* B8Gd5Ge2 in P4/mbm: PBE+U magnetic moment 2.4 μB per atom
* Co2In2O9Sr4 in Fmmm: DFT (r2SCAN) magnetic moment 0.0 μB per atom